We ran PBE on MgZnSi2O6 in R3 and found that its density is 4.343 g/cm³, its mean distance to the nearest neighbour is 1.838 Å, its lattice constant a is 4.805 Å, its lattice constant c is 13.87 Å and its mean distance from the Si site to its 6 nearest neighbours is 1.819 Å. When NbV3O8 in C222 is calculated with PBEsol, the density is 4.582 g/cm³, the mean distance to the nearest neighbour is 1.922 Å, the lattice constant a is 5.357 Å, the lattice constant b is 9.435 Å, the lattice constant c is 5.359 Å and the mean distance from the V site to its 6 nearest neighbours is 1.937 Å.